* Al3 As1 Sb2 (space group I-4m2), (100)-oriented surface, 4.3 Å slab: HSE06 electron affinity 3.53 eV
* Ga2 In1 P2 Sb1 (space group Imm2), (010)-oriented surface, 8.2 Å slab: optB88-vdW electron affinity 4.14 eV